Compound & Symmetry & Case & Functional & Remark & Result \\
\hline
TiSnS4 & - & sheet & DFT (r2SCAN) & without LO-TO splitting & highest Γ-point phonon frequency 375 cm-1 \\
Ba$_4$Hf$_3$VO$_{12}$ & P4/mmm & - & DFT (r2SCAN) & - & magnetic moment per atom 0.05 μ_B/atom \\